Formula; System; Theory; Remark; Result
the reaction AlHCl* → AlH* + Cl* on Ru(0001); -; RPBE//rev-vdW-DF2; this method puts whole depositions too far uphill; reaction energy (each species adsorbed separately) 0.71 eV
the reaction MoO2(acac)2* + O* → MoO2(acac)* + CH3C(O)2CHC(CH3)O* on Mo(321); acac: acetylacetonate; rev-vdW-DF2; this method puts whole depositions too far uphill; reaction energy (each species adsorbed separately) -1.05 eV
amorphous SiO2 with 4.1 OH/nm²; "reaction [C4H10O2Si]H* + MoCl5 → [C4H10O2Si]MoCl4* + HCl at a full inhibitor layer of butyltrihydroxysilane (bound by Si(nBu)(OH)3 + H* → SiC4H11O2* + H2O; 2.8 per nm²), less one molecule per cell,, simulation cell cross-section 1.45 nm²"; r2SCAN+rVV10; "not checked against measurements; one patch of a glass that a learned potential made; the separated products may be too high; the slab has a lower form"; reaction energy (from the separated reactants to the separated products) -0.36 eV